{"formula": "(0001)-oriented wurtzite-phase ZnO, surface-hydroxylated to 5.6 bridging OH groups/nm²", "case": "O atom (bonded to 2 H, and to Zn of the surface; donating 2 H bonds to O) of intact adsorbed H2O, at a coverage of 0.92/nm²", "xc": "r2SCAN+rVV10", "remark": "the slab has an unscreened polarization field; a bond of the surface opens", "minimum O–H bond length [angstrom]": 1.00, "maximum O–H bond length [angstrom]": 1.02, "bond length between adsorbate O and surface Zn [angstrom]": 2.02, "r(H···O) of the shortest donated H-bond [angstrom]": 1.60, "vertical offset Δz from the highest non-H atom of the pre-adsorption surface [angstrom]": 0.7}